Calculated properties

[HSE06 on r2SCAN geometries] amorphous InGaZnO4, In atom (bonded to 5 O; 2.75 Å from the defect) at interstitial H (charge -1; as H on metal; nearest metals In at 1.8 Å, Zn at 2.0 Å, In at 2.2 Å, In at 2.7 Å and Zn at 2.8 Å) (remark: such values missed their lab check, which had only other elements; a learned potential made the glass; usually not the lowest form at this charge): quadrupole coupling C_Q of ¹¹⁵In = 295 MHz
[HSE06 on r2SCAN geometries] amorphous oxide with a metal composition of In:Ga:Zn = 3:2:1, In atom (bonded to 6 O at 2.06 to 2.41 Å) (the lower in coupling of 2 such), defect-free, quenched sample 2 (remark: such values missed their lab check, which had only other elements; a learned potential made the glass): quadrupole coupling C_Q of ¹¹⁵In = -228 MHz